Relaxed structures from a DFT study of the reaction Ga(C2H5)3(g) + H* → Ga(C2H5)2* + C2H6(g) (exchange with a surface group; the molecule's C atom bonds to the surface group's H atom, and the rest of the molecule stays on the surface) at a surface In atom on H-covered InN(0001)

They can include metastable forms and reference structures, such as a clean host or a free molecule. Learned potentials proposed many of the starting structures, and made any amorphous part.

A slab (B3C6F9GaH33In48N48), relaxed in r2SCAN+rVV10 with the first 45 atoms held:
148
Lattice="12.2549 0 0 -6.1275 10.6131 0 0 0 30" pbc="T T F"
F 3.507 1.156 6
F 9.5 2.459 6
F -0.753 3.46 6
F -2.62 4.693 6
F 3.373 5.997 6
F 5.375 6.998 6
F 3.507 8.231 6
F -2.754 9.535 6
F -0.753 10.536 6
B 4.085 0 6.457
B -2.042 3.538 6.457
B 4.085 7.075 6.457
H 10.213 0 6.987
H 1.021 1.769 6.987
H 7.149 1.769 6.987
H 4.085 3.538 6.987
H 1.021 5.307 6.987
H 7.149 5.307 6.987
H -2.043 7.075 6.987
H -5.106 8.844 6.987
H 1.021 8.844 6.987
N 4.085 0 7.997
N 10.213 0 7.997
N 1.021 1.769 7.997
N 7.149 1.769 7.997
N -2.042 3.538 7.997
N 4.085 3.538 7.997
N 1.021 5.307 7.997
N 7.149 5.307 7.997
N -2.043 7.075 7.997
N 4.085 7.075 7.997
N -5.106 8.844 7.997
N 1.021 8.844 7.997
In 2.042 0 8.685
In 8.17 0 8.685
In -1.021 1.769 8.685
In 5.106 1.769 8.685
In 2.042 3.538 8.685
In 8.17 3.538 8.685
In -1.021 5.307 8.685
In 5.106 5.307 8.685
In -4.085 7.075 8.685
In 2.042 7.075 8.685
In -1.021 8.844 8.685
In 5.106 8.844 8.685
N 5.105 1.772 10.849
N 11.236 1.762 10.848
N 2.044 3.539 10.828
N 8.165 3.538 10.847
N -1.018 5.309 10.847
N 5.108 5.302 10.844
N 2.037 7.075 10.842
N 8.166 7.078 10.827
N -1.017 8.844 10.846
N 5.107 8.849 10.841
N -4.09 10.611 10.848
N 2.045 10.611 10.827
In 1.024 1.771 11.546
In 7.15 1.763 11.542
In -2.042 3.535 11.55
In 7.147 5.31 11.548
In -2.047 7.078 11.539
In 4.085 7.078 11.546
In 4.083 3.541 11.554
In 1.025 5.308 11.551
In 1.025 8.844 11.551
In 7.142 8.843 11.554
In -2.045 10.612 11.556
In 4.084 10.608 11.556
N 1.03 1.78 13.694
N 7.153 1.753 13.689
N 4.076 3.546 13.705
N 10.213 3.534 13.733
N 1.032 5.304 13.698
N 7.15 5.32 13.694
N -2.056 7.08 13.683
N 4.085 7.079 13.713
N 1.034 8.849 13.697
N 7.137 8.837 13.701
N -2.047 10.609 13.744
N 4.077 10.601 13.704
In 11.251 1.734 14.387
In 5.123 1.795 14.382
In 2.039 3.541 14.447
In 8.133 3.537 14.376
In -1.007 5.339 14.374
In 5.114 5.307 14.405
In -4.086 7.082 14.442
In 2.036 7.078 14.417
In -0.997 8.811 14.389
In 5.106 8.849 14.436
In -4.126 10.609 14.396
In 2.044 10.61 14.454
N 8.133 3.524 16.544
N -1.021 5.343 16.54
N 1.998 0.002 16.57
N 8.17 0 16.578
N -0.993 1.739 16.557
N 5.127 1.788 16.563
N 2.041 3.544 16.584
N 5.128 5.294 16.558
N -4.084 7.088 16.562
N 2.018 7.077 16.565
N -1 8.808 16.56
N 5.111 8.863 16.597
In 10.212 3.535 16.876
In -2.048 10.6 16.888
In 4.08 7.076 17.133
In 4.081 3.548 17.296
In 10.193 0.004 17.4
In 7.168 1.745 17.402
In 1.03 1.789 17.409
In 1.008 5.308 17.37
In 7.172 5.322 17.36
In -2.072 7.077 17.398
In 7.151 8.823 17.41
In 1.037 8.855 17.397
H 3.211 6.16 19.038
H 10.225 0.081 19.131
H 1.028 1.78 19.141
H 7.106 1.816 19.132
H 4.185 3.523 19.104
H 0.927 5.337 19.1
H 7.209 5.293 19.088
H -2.018 7.075 19.128
H 1.008 8.838 19.13
H -5.105 8.851 19.145
H 5.048 6.453 19.214
C 4.06 6.404 19.698
H 3.678 8.543 20.124
C 3.763 7.576 20.626
H 6.607 3.733 20.733
H 1.7 3.97 20.713
Ga 4.191 4.578 20.663
H 2.917 1.768 21.06
H 6.786 6.22 21.228
H 2.823 7.406 21.155
C 2.514 3.877 21.434
H 4.553 7.673 21.372
C 5.959 4.214 21.469
C 2.666 2.427 21.895
C 6.624 5.479 22.015
H 1.745 2.038 22.339
H 5.811 3.483 22.271
H 2.246 4.52 22.281
H 7.602 5.266 22.458
H 3.458 2.319 22.64
H 6.019 5.955 22.791

A slab (B3C6F9GaH33In48N48), relaxed in r2SCAN+rVV10 with the first 45 atoms held:
148
Lattice="12.2549 0 0 -6.1275 10.6131 0 0 0 30" pbc="T T F"
F 3.507 1.156 6
F 9.5 2.459 6
F -0.753 3.46 6
F -2.62 4.693 6
F 3.373 5.997 6
F 5.375 6.998 6
F 3.507 8.231 6
F -2.754 9.535 6
F -0.753 10.536 6
B 4.085 0 6.457
B -2.042 3.538 6.457
B 4.085 7.075 6.457
H 10.213 0 6.987
H 1.021 1.769 6.987
H 7.149 1.769 6.987
H 4.085 3.538 6.987
H 1.021 5.307 6.987
H 7.149 5.307 6.987
H -2.043 7.075 6.987
H -5.106 8.844 6.987
H 1.021 8.844 6.987
N 4.085 0 7.997
N 10.213 0 7.997
N 1.021 1.769 7.997
N 7.149 1.769 7.997
N -2.042 3.538 7.997
N 4.085 3.538 7.997
N 1.021 5.307 7.997
N 7.149 5.307 7.997
N -2.043 7.075 7.997
N 4.085 7.075 7.997
N -5.106 8.844 7.997
N 1.021 8.844 7.997
In 2.042 0 8.685
In 8.17 0 8.685
In -1.021 1.769 8.685
In 5.106 1.769 8.685
In 2.042 3.538 8.685
In 8.17 3.538 8.685
In -1.021 5.307 8.685
In 5.106 5.307 8.685
In -4.085 7.075 8.685
In 2.042 7.075 8.685
In -1.021 8.844 8.685
In 5.106 8.844 8.685
N 5.105 1.772 10.849
N 11.235 1.762 10.848
N 2.044 3.539 10.828
N 8.165 3.537 10.847
N -1.019 5.31 10.847
N 5.108 5.302 10.844
N 2.038 7.076 10.842
N 8.167 7.078 10.827
N -1.016 8.844 10.847
N 5.107 8.85 10.841
N -4.089 10.61 10.848
N 2.045 10.611 10.827
In 1.024 1.771 11.544
In 7.15 1.763 11.544
In -2.042 3.536 11.55
In 1.025 5.308 11.549
In 7.148 5.31 11.548
In -2.046 7.079 11.54
In 4.085 7.078 11.545
In 4.084 3.541 11.553
In 1.026 8.844 11.553
In 7.142 8.843 11.554
In -2.043 10.612 11.558
In 4.084 10.608 11.556
N 1.03 1.779 13.692
N 7.153 1.753 13.692
N 4.076 3.545 13.704
N 10.213 3.534 13.733
N 1.032 5.305 13.696
N 7.151 5.32 13.694
N -2.055 7.082 13.685
N 4.087 7.08 13.711
N 1.036 8.849 13.699
N 7.137 8.836 13.701
N -2.043 10.61 13.746
N 4.076 10.601 13.705
In 11.251 1.734 14.386
In 5.123 1.798 14.387
In 2.038 3.54 14.442
In 8.134 3.537 14.378
In -1.007 5.339 14.373
In 5.114 5.307 14.403
In -4.085 7.082 14.442
In 2.039 7.076 14.417
In -0.995 8.812 14.393
In 5.106 8.849 14.437
In -4.125 10.608 14.393
In 2.043 10.611 14.458
N 8.136 3.524 16.547
N -1.019 5.345 16.539
N 2.001 0 16.564
N 8.167 0.002 16.583
N -0.992 1.74 16.556
N 5.124 1.794 16.571
N 2.036 3.54 16.577
N 5.128 5.294 16.554
N -4.082 7.086 16.562
N 2.023 7.074 16.564
N -0.996 8.81 16.566
N 5.112 8.867 16.597
In -2.04 3.537 16.876
In -2.047 10.602 16.889
In 4.082 7.08 17.138
In 4.073 3.555 17.296
In 10.193 0.007 17.4
In 7.167 1.748 17.409
In 1.032 1.785 17.405
In 1.012 5.305 17.368
In 7.173 5.322 17.358
In -2.07 7.076 17.399
In 7.153 8.823 17.406
In 1.042 8.851 17.402
H 10.225 0.096 19.13
H 1.043 1.756 19.137
H 7.098 1.824 19.138
H 4.118 3.573 19.111
H 0.923 5.325 19.095
H 7.19 5.291 19.09
H 4.998 6.238 19.07
H -2.019 7.072 19.129
H 1.042 8.802 19.137
H -5.092 8.856 19.14
H 3.139 6.443 19.182
C 4.116 6.453 19.692
H 4.411 8.604 20.121
C 4.32 7.639 20.627
H 1.645 3.727 20.659
Ga 4.049 4.624 20.666
H 6.583 4.62 21.146
H 5.233 7.499 21.209
H 1.41 6.161 21.327
H 3.486 7.72 21.326
C 2.285 4.164 21.429
H 5.874 3.055 21.487
C 5.718 4.132 21.601
C 1.599 5.376 22.064
H 2.446 3.381 22.177
H 0.631 5.114 22.502
H 2.205 5.816 22.861
C 5.603 4.495 23.085
H 5.492 5.573 23.232
H 4.737 4.018 23.552
H 6.486 4.185 23.65

A slab (B3C6F9GaH33In48N48), relaxed in r2SCAN+rVV10 with the first 45 atoms held:
148
Lattice="12.2549 0 0 -6.1275 10.6131 0 0 0 30" pbc="T T F"
F 3.507 1.156 6
F 9.5 2.459 6
F -0.753 3.46 6
F -2.62 4.693 6
F 3.373 5.997 6
F 5.375 6.998 6
F 3.507 8.231 6
F -2.754 9.535 6
F -0.753 10.536 6
B 4.085 0 6.457
B -2.042 3.538 6.457
B 4.085 7.075 6.457
H 10.213 0 6.987
H 1.021 1.769 6.987
H 7.149 1.769 6.987
H 4.085 3.538 6.987
H 1.021 5.307 6.987
H 7.149 5.307 6.987
H -2.043 7.075 6.987
H -5.106 8.844 6.987
H 1.021 8.844 6.987
N 4.085 0 7.997
N 10.213 0 7.997
N 1.021 1.769 7.997
N 7.149 1.769 7.997
N -2.042 3.538 7.997
N 4.085 3.538 7.997
N 1.021 5.307 7.997
N 7.149 5.307 7.997
N -2.043 7.075 7.997
N 4.085 7.075 7.997
N -5.106 8.844 7.997
N 1.021 8.844 7.997
In 2.042 0 8.685
In 8.17 0 8.685
In -1.021 1.769 8.685
In 5.106 1.769 8.685
In 2.042 3.538 8.685
In 8.17 3.538 8.685
In -1.021 5.307 8.685
In 5.106 5.307 8.685
In -4.085 7.075 8.685
In 2.042 7.075 8.685
In -1.021 8.844 8.685
In 5.106 8.844 8.685
N 5.105 1.772 10.849
N 11.236 1.761 10.848
N 2.044 3.539 10.828
N 8.165 3.537 10.847
N -1.018 5.309 10.847
N 5.108 5.302 10.843
N 2.038 7.076 10.842
N 8.166 7.078 10.827
N -1.017 8.845 10.846
N 5.107 8.849 10.841
N -4.089 10.611 10.848
N 2.046 10.612 10.827
In 1.024 1.771 11.545
In 7.149 1.763 11.544
In -2.042 3.535 11.549
In 7.147 5.31 11.549
In -2.046 7.078 11.537
In 4.086 7.077 11.546
In 4.084 -0.001 11.558
In 4.084 3.541 11.554
In 1.026 5.308 11.55
In 1.026 8.845 11.55
In 7.142 8.843 11.553
In 4.084 10.607 11.557
N 1.03 1.779 13.693
N 7.151 1.753 13.692
N 4.078 3.546 13.705
N 10.214 3.533 13.733
N 1.033 5.305 13.697
N 7.149 5.32 13.696
N -2.054 7.081 13.681
N 4.089 7.077 13.712
N 1.035 8.85 13.695
N 7.136 8.837 13.7
N -2.045 10.611 13.747
N 4.078 10.6 13.705
In 11.252 1.733 14.388
In 5.122 1.798 14.389
In 2.039 3.54 14.442
In 8.134 3.537 14.376
In -1.007 5.338 14.372
In 5.113 5.305 14.412
In -4.084 7.084 14.437
In 2.039 7.079 14.413
In -0.996 8.812 14.389
In 5.106 8.847 14.438
In -4.126 10.608 14.395
In 2.044 10.61 14.454
N 8.134 3.524 16.545
N -1.021 5.343 16.538
N 1.998 0 16.568
N 8.17 0.002 16.578
N -0.993 1.738 16.559
N 5.122 1.793 16.573
N 2.037 3.541 16.576
N 5.125 5.288 16.569
N -4.08 7.091 16.555
N 2.023 7.081 16.559
N -0.997 8.809 16.56
N 5.109 8.859 16.599
In -2.042 3.535 16.876
In -2.049 10.599 16.889
In 4.078 7.073 17.141
In 4.069 3.548 17.312
In 10.193 0.002 17.4
In 7.168 1.746 17.403
In 1.031 1.787 17.407
In 1.011 5.31 17.357
In 7.176 5.326 17.355
In -2.071 7.077 17.397
In 7.151 8.82 17.408
In 1.039 8.854 17.398
H 10.225 0.08 19.132
H 1.05 1.772 19.139
H 7.109 1.812 19.132
H 4.084 3.546 19.131
H 7.241 5.34 19.08
H 0.966 5.362 19.081
H 3.199 6.18 19.099
H -2.016 7.075 19.126
H 1.022 8.832 19.131
H 7.148 8.837 19.142
H 5.047 6.438 19.206
C 4.077 6.404 19.728
H 3.75 8.551 20.161
H 6.709 3.754 20.567
Ga 4.265 4.59 20.705
C 3.844 7.585 20.664
H 0.961 3.828 20.759
H 6.896 6.198 21.232
H 2.93 7.432 21.24
C 6.085 4.173 21.358
H 4.672 7.673 21.37
H 1.183 5.382 21.542
C 1.343 4.308 21.661
C 2.809 3.967 21.89
H 2.941 2.882 21.962
C 6.757 5.404 21.972
H 5.972 3.387 22.113
H 7.747 5.171 22.376
H 0.719 3.975 22.496
H 6.168 5.824 22.792
H 3.139 4.356 22.864

A slab (B3C4F9GaH27In48N48), relaxed in r2SCAN+rVV10 with the first 45 atoms held:
140
Lattice="12.2549 0 0 -6.1275 10.6131 0 0 0 30" pbc="T T F"
F 3.507 1.156 6
F 9.5 2.459 6
F -0.753 3.46 6
F -2.62 4.693 6
F 3.373 5.997 6
F 5.375 6.998 6
F 3.507 8.231 6
F -2.754 9.535 6
F -0.753 10.536 6
B 4.085 0 6.457
B -2.042 3.538 6.457
B 4.085 7.075 6.457
H 10.213 0 6.987
H 1.021 1.769 6.987
H 7.149 1.769 6.987
H 4.085 3.538 6.987
H 1.021 5.307 6.987
H 7.149 5.307 6.987
H -2.043 7.075 6.987
H -5.106 8.844 6.987
H 1.021 8.844 6.987
N 4.085 0 7.997
N 10.213 0 7.997
N 1.021 1.769 7.997
N 7.149 1.769 7.997
N -2.042 3.538 7.997
N 4.085 3.538 7.997
N 1.021 5.307 7.997
N 7.149 5.307 7.997
N -2.043 7.075 7.997
N 4.085 7.075 7.997
N -5.106 8.844 7.997
N 1.021 8.844 7.997
In 2.042 0 8.685
In 8.17 0 8.685
In -1.021 1.769 8.685
In 5.106 1.769 8.685
In 2.042 3.538 8.685
In 8.17 3.538 8.685
In -1.021 5.307 8.685
In 5.106 5.307 8.685
In -4.085 7.075 8.685
In 2.042 7.075 8.685
In -1.021 8.844 8.685
In 5.106 8.844 8.685
N 5.113 1.771 10.842
N 11.232 1.765 10.848
N 2.041 3.538 10.828
N 8.167 3.541 10.849
N -1.027 5.311 10.846
N 5.111 5.307 10.845
N 2.044 7.082 10.846
N 8.168 7.074 10.828
N -1.016 8.837 10.843
N -4.09 10.61 10.844
N 2.045 10.612 10.827
N 5.106 8.846 10.851
In 1.021 1.767 11.543
In 7.154 1.766 11.546
In 4.089 3.538 11.537
In 1.019 5.313 11.531
In -2.04 10.611 11.542
In -2.043 3.537 11.559
In 7.148 5.309 11.556
In -2.048 7.079 11.551
In 4.087 7.072 11.566
In 1.023 8.849 11.553
In 7.148 8.84 11.551
In 4.083 10.612 11.554
N 1.029 1.771 13.692
N 7.161 1.757 13.69
N 4.083 3.533 13.678
N 1.018 5.32 13.672
N 7.146 5.315 13.707
N -2.06 7.084 13.699
N 7.153 8.831 13.699
N 1.025 8.861 13.701
N -2.038 10.609 13.714
N 4.078 10.612 13.707
N -2.038 3.536 13.751
N 4.089 7.064 13.757
In -0.998 1.739 14.396
In 5.123 1.785 14.391
In 8.134 3.535 14.393
In 2.044 3.557 14.394
In -1.005 5.345 14.388
In 5.117 5.257 14.424
In 2.007 7.083 14.396
In -1.01 8.827 14.408
In 5.124 8.866 14.403
In -4.096 10.606 14.381
In 8.17 0.003 14.462
In 8.166 7.073 14.462
N 5.142 1.798 16.537
N 2.028 3.587 16.501
N -4.106 10.607 16.548
N 8.185 0.003 16.589
N -0.99 1.739 16.597
N 8.139 3.54 16.566
N 5.106 5.237 16.614
N -1.015 5.357 16.56
N 2 7.087 16.57
N 8.157 7.073 16.589
N -1.008 8.818 16.57
N 5.119 8.864 16.578
In -2.039 3.551 16.89
In 4.079 7.056 16.907
In 4.104 0.015 16.99
In 1.078 1.813 17.25
In 7.153 1.756 17.389
In 1.025 5.296 17.379
In 7.156 5.317 17.417
In -2.071 7.09 17.408
In -5.097 8.831 17.395
In 1.024 8.87 17.407
In 4.064 10.601 17.421
In 4.033 3.503 17.483
H 7.146 1.794 19.127
H 1.431 1.917 19.067
H 0.971 5.28 19.115
H -2.033 7.093 19.142
H 1.011 8.842 19.142
H -5.092 8.94 19.129
H 10.303 0.023 19.152
H 7.15 5.277 19.151
H -2.925 10.424 19.152
H 4.888 0.452 19.371
Ga 3.141 2.33 19.716
C 3.863 0.442 19.777
H 3.29 5.347 20.519
H -1.831 9.4 21.14
C -2.231 10.417 21.167
C 2.726 3.408 21.321
H 1.654 3.616 21.33
H 4.605 4.523 21.349
C 3.528 4.706 21.372
H -3.234 10.371 21.596
H 4.524 0.39 21.842
H 2.937 2.782 22.193
H 3.312 5.279 22.278
